Computed values

| formula | symmetry | system | functional | result |
|---|---|---|---|---|
| Ga2Al5Ge3Sb6 | Imm2 | - | r2SCAN | crystal density 4.58 g cm⁻³; formation energy ΔEcp relative to the most competing phases 64 meV per atom; cohesion energy 3.29 eV per atom; total density of states (TDOS) at EF 0.25 per eV per atom |
| LiBa4Sb3O12 | Im-3m | - | r2SCAN | crystal density 6.61 g cm⁻³; formation energy ΔEcp relative to the most competing phases -41 meV per atom; cohesion energy 4.95 eV per atom |
| LiV3Au2H4 | P4/mmm | NSP calculation | r2SCAN | crystal density 9.58 g cm⁻³; cohesion energy 3.37 eV per atom; total density of states (TDOS) at EF 0.664 per eV per atom |
| Ba5Tl2In3Pb | P-6m2 | - | r2SCAN | crystal density 6.77 g cm⁻³; cohesion energy 2.82 eV per atom; total density of states (TDOS) at EF 0.333 per eV per atom |
| CsAg2Bi | R-3m | - | r2SCAN | crystal density 6.44 g cm⁻³; formation energy ΔEcp relative to the most competing phases 135 meV per atom; cohesion energy 2.31 eV per atom; total density of states (TDOS) at EF 0.19 per eV per atom |
| CsGaPb2 | P4/mmm | - | r2SCAN+rVV10 | crystal density 5.96 g cm⁻³; formation energy ΔEcp relative to the most competing phases 112 meV per atom; cohesion energy 2.65 eV per atom |
| ThRu | Pm-3m | - | r2SCAN | crystal density 12.37 g cm⁻³; cohesion energy 6.45 eV per atom; total density of states (TDOS) at EF 0.311 per eV per atom |
| BaPtSb | P-6m2 | - | r2SCAN+rVV10 | crystal density 8.57 g cm⁻³; formation energy ΔEcp relative to the most competing phases -54 meV per atom; cohesion energy 4.79 eV per atom; total density of states (TDOS) at EF 0.60 per eV per atom |